Computed values

According to PBEsol on HSE06 geometries, a C interstitial in 3C-carborundum (3C polytype, charge +1, spin 1/2, about D2 symmetry) has a combined contribution of all carbon atoms to the net spin magnetisation of 0.79 electrons and a combined contribution of all silicon atoms to the net spin magnetisation of 0.21 electrons.